PET-OMat-S (machine-learned potential) run on Y2Pd4Ga3Ge in P-4m2, neutral Pd-on-Ga antisite (5-fold site), 30-atom cell, from the pure elements finished: E_form = 0.93 eV